Computed values

compound  symmetry  method  result
LiMnGe2O6  C2/c  r2SCAN+U  electron effective mass along [100] 0.73 m₀; m_e* along b 1.0 m₀; electron effective mass perpendicular to the ab plane 32 m₀
La2ZnPdO6  R-3  DFT (r2SCAN)  m_e* (∥ ab) 1.5 m₀; c-axis electron effective mass 1.1 m₀
KLiICl  P3m1  r2SCAN+rVV10  m_e* (∥ ab) 0.37 m₀; c-axis electron effective mass 0.50 m₀
Cs2Mn3Br8  C2/m  r2SCAN+U+rVV10  m_e* along b 0.39 m₀; electron effective mass along [100] 0.49 m₀; electron effective mass perpendicular to the ab plane 0.52 m₀
Ga2Sn2Se5  Pna21  r2SCAN+rVV10  m_e* along b 0.28 m₀; c-axis electron effective mass 0.40 m₀; electron effective mass along [100] 2.1 m₀
Tl3PbCd2F9  P-3m1  DFT (r2SCAN)  m_e* (∥ ab) 1.4 m₀; c-axis electron effective mass 0.87 m₀
Bi2TaO5F  Pca21  DFT (r2SCAN)  electron effective mass along [100] 0.32 m₀; c-axis electron effective mass 0.45 m₀; m_e* along b 23 m₀
BaSrAm2O6  P21/m  DFT (r2SCAN)  m_e* along b 3.7 m₀; m_e* at 21° from the ab-plane normal 4.6 m₀; electron effective mass at 21° from the a axis 4.9 m₀
CoAlPaO6  P312  r2SCAN+U  m_e* (∥ ab) 9.9 m₀
CaAgCl4  I41md  r2SCAN+rVV10  m_e* (∥ ab) 5.2 m₀; c-axis electron effective mass 5.4 m₀
K3Cu3Nb2S8  C2/c  r2SCAN+rVV10  m_e* along b 1.9 m₀; m_e* at 16° from the ab-plane normal 8.1 m₀; electron effective mass at 16° from the a axis 21 m₀
Fr2NiPo2  Immm  r2SCAN+rVV10  electron effective mass along [100] 0.45 m₀; m_e* along b 0.61 m₀; c-axis electron effective mass 2.1 m₀
C12H14N4O5  P-1  r2SCAN+rVV10  m_e* at 18° from the ab-plane normal 5.2 m₀
RbSrCdCl5  C2/c  r2SCAN+rVV10  m_e* along b 0.52 m₀; electron mass 15° off the [101] direction 0.54 m₀; electron mass 9° off the [10−1] direction 0.60 m₀
PrVO3  P21/c  r2SCAN+U  effective mass of electrons at an angle of 11° to the crystallographic c axis 23 m₀; m_e* along b 24 m₀; effective electron mass at 11° to the a* axis 33 m₀
Cs2Mg2S3  C2/m  r2SCAN+rVV10  electron effective mass at 13° from the a axis 0.30 m₀; m_e* along b 0.34 m₀; m_e* at 13° from the ab-plane normal 0.42 m₀
Rb2SeI2Br4  I4/m  r2SCAN+rVV10  m_e* (∥ ab) 0.44 m₀; c-axis electron effective mass 0.25 m₀
NaPtNpO6  P-31c  DFT (r2SCAN)  m_e* (∥ ab) 33 m₀
C6H4BO2Br  C2/c  r2SCAN+rVV10  m_e* along b 1.2 m₀; m_e* at 23° from the ab-plane normal 1.6 m₀; m_e* along [10−1] 4.9 m₀
ZnFe3(P2O7)2  P21/c  r2SCAN+U  effective electron mass at 9° to the a* axis 0.72 m₀; conduction-band effective mass normal to that direction 0.62 m₀
Na3Ce2YS6  C2/m  DFT (r2SCAN)  electron effective mass perpendicular to the ab plane 2.0 m₀; m_e* along b 3.2 m₀; electron effective mass along [100] 3.2 m₀
NdSBr  P21/c  r2SCAN+rVV10  effective mass of electrons at an angle of 2° to the crystallographic c axis 0.46 m₀; m_e* along b 1.9 m₀; effective electron mass at 2° to the a* axis 3.4 m₀
Tl2AgNp3S8  Cm  r2SCAN+rVV10  m_e* along b 0.68 m₀; electron mass 28° off the [101] direction 9.2 m₀; electron mass 6° off the [10−1] direction 29 m₀
LaSnSbO6  P312  DFT (r2SCAN)  m_e* (∥ ab) 0.44 m₀; c-axis electron effective mass 0.56 m₀